ScVN$_2$ (R$\bar{3}$m, rhombohedral)
functional: r2SCAN
nearest neighbours (V–N): 2.12 Å
nearest neighbours (Sc–N): 2.19 Å

Sc$_3$NiPd$_2$ (P4/mmm, tetragonal)
functional: r2SCAN
resistivity times mean free path along worst axis: 8.82 ×10⁻¹⁶ Ω m²

Mg$_2$PtSn (P6$_3$/mmc, hexagonal)
functional: r2SCAN
bulk modulus: 94 GPa

Sr$_5$LaMg$_6$ (Immm, orthorhombic)
functional: r2SCAN
interband ε2 (3 eV): 5.8
interband ε2 (5 eV): 1.9

SrNi(SO$_4$)$_2$ (R$\bar{3}$, rhombohedral)
functional: r2SCAN+U
formation energy: -2.00 eV/atom

CaAl (Cmcm, orthorhombic)
functional: r2SCAN
mean Bader basin volume (Ca): 16.3 Å³
mean Bader basin volume (Al): 35.2 Å³

Rb3LiU3S8 (R-3m)
functional: r2SCAN+rVV10
net magnetic moment: 0.40 μB/atom

C$_6$H$_4$CoN$_4$O$_2$ (P2$_1$2$_1$2$_1$, orthorhombic)
functional: r2SCAN+rVV10
mean spins with what they induce (Co): 3 μB

CuMnSn$_2$Te$_5$ (Cmc2$_1$, orthorhombic)
functional: HSE06
calculated band gap: 0.00 eV

Pr$_2$Co$_3$Ge$_5$ (Ibam, orthorhombic)
functional: r2SCAN
resistivity times mean free path along worst axis: 24.5 ×10⁻¹⁶ Ω m²
spin polarisation of current: 23 %

Sc$_2$IrPdAl$_4$ (Amm2, orthorhombic)
functional: r2SCAN
states at Fermi level with spin-orbit coupling: 0.52 per eV per atom

LaAuSn$_2$ (P2$_1$/m, monoclinic)
functional: r2SCAN
states at the Fermi level per eV per atom of its element (La 5d): 0.30
states at the Fermi level per eV per atom of its element (La 4f): 0.051
states at the Fermi level per eV per atom of its element (Au 5d): 0.044
states at the Fermi level per eV per atom of its element (Sn 5s): 0.029
states at the Fermi level per eV per atom of its element (Sn 5p): 0.12

Fr$_2$VCl$_5$F (I4mm, tetragonal)
functional: HSE06
calculated least direct gap: 2.80 eV
calculated band gap with spin-orbit coupling: 2.78 eV

Y$_3$Mg$_3$CuAgAu (P$\bar{6}$, hexagonal)
functional: r2SCAN
absorption of a small sphere in water (400 to 700 nm): 25 μm²/μm³
absorption of a small sphere in water (700 to 1350 nm): 5.3 μm²/μm³

HgMoCl6 (P-1)
functional: HSE06
calculated least direct gap: 1.76 eV

Sr$_2$PtAu$_3$Al$_4$ (P$\bar{4}$m2, tetragonal)
functional: r2SCAN
reflectance (450 nm): 64 %
reflectance (550 nm): 66 %
reflectance (633 nm): 67 %
reflectance (650 nm): 67 %

HfTa$_2$Ru$_3$ (P4/mmm, tetragonal)
functional: r2SCAN
mean interband ε2 from 800 to 2500 nm: 29

NaSrIrH$_6$ (F$\bar{4}$3m, cubic)
functional: r2SCAN + spin-orbit coupling
valence split off energy: 0.58 eV
valence spin splitting: 34 meV
conduction spin splitting: 5 meV
conduction spin splitting coefficient α: 0.14 eV Å

PbBa₂SbAs (P2₁/m, #11)
functional: r2SCAN+rVV10
calculated band gap: 0.07 eV

Ca5Rh2 (C2/m)
functional: r2SCAN
field gradient Vzz (Rh): -7.31 ×10²¹ V/m²
field gradient's asymmetry (Rh): 0.45

BaCu2(PO4)2 (P-1)
functional: r2SCAN+U
nearest neighbours (P–O): 1.51 Å
nearest neighbours (Cu–O): 1.90 Å
nearest neighbours (Ba–O): 2.72 Å

NaCa$_3$(CO$_3$)$_4$ (R32, rhombohedral)
functional: r2SCAN
net magnetic moment: 0.05 μB/atom

Y$_2$Co$_3$Sn$_5$ (Cmc2$_1$, orthorhombic)
functional: r2SCAN
states at Fermi level with spin-orbit coupling: 0.55 per eV per atom

NdIrSi$_3$ (I4mm, tetragonal)
functional: r2SCAN
shear modulus: 70.0 GPa
Young's modulus: 179 GPa
Poisson ratio: 0.28
density: 7.89 g/cm³
hydrostatic bulk modulus: 134 GPa
universal anisotropy index: 0.03

Ruddlesden–Popper Sr$_3$Ir$_2$O$_7$ (I4/mmm, tetragonal)
functional: r2SCAN
mean Bader charge (Sr): 1.62 e
mean Bader charge (Ir): 1.80 e
mean Bader charge (O): -1.21 e

Rb$_2$FeSbF$_6$ (I4/mmm, tetragonal)
functional: r2SCAN+U
hole mass (in the ab plane): 20 m_e
hole mass (along c): 1.8 m_e

LiAuAl (P6$_3$/mmc, hexagonal)
functional: r2SCAN
resistivity times mean free path along worst axis: 10.4 ×10⁻¹⁶ Ω m²

NiIr$_2$ (Immm, orthorhombic)
functional: r2SCAN
elastic constant (C11): 580 GPa
elastic constant (C12): 235 GPa
elastic constant (C13): 176 GPa
elastic constant (C22): 476 GPa
elastic constant (C23): 248 GPa
elastic constant (C33): 605 GPa

Hg$_2$SIBr (C2/m, monoclinic)
functional: r2SCAN+rVV10
mean electron effective mass: 0.26 m_e

Na$_5$Zr$_2$F$_{13}$ (C2/m, monoclinic)
functional: r2SCAN + spin-orbit coupling
valence spin splitting: 0.00 meV
valence spin splitting coefficient α: 0.00 eV Å
conduction spin splitting: 0.00 meV
conduction spin splitting coefficient α: 0.00 eV Å

La$_2$Si$_2$O$_7$ (C2/m, monoclinic)
functional: HSE06
calculated least direct gap: 6.30 eV
calculated band gap with spin-orbit coupling: 6.22 eV

SbPF$_6$ (Pm, monoclinic)
functional: r2SCAN+rVV10
field gradient Vzz (Sb): -41.5 ×10²¹ V/m²
field gradient's asymmetry (Sb): 0.34
quadrupole coupling size (Sb): 545 MHz
highest NQR line (Sb): 160 MHz
field gradient Vzz (P): -16.4 ×10²¹ V/m²
field gradient's asymmetry (P): 0.03